Formula & Space group & Case & Theory & Remark & Surface formation energy [J m⁻²] \\
\hline
TaNb4Si3 & I4/mcm & (101) surface, 9.0 Å film & HSE & doubtful: it includes the strain energy of another functional's geometry & 2.4 \\